Calculated properties

formula	system	theory	remark	segregation energy from an interstitial site in bulk Al (negative if bound) [eV]
H at the Σ3 (111)[1-10] symmetric tilt grain boundary in fcc Al	most stable interstitial site, one solute atom per 0.83 nm²	r²SCAN	this method missed its lab check	-0.03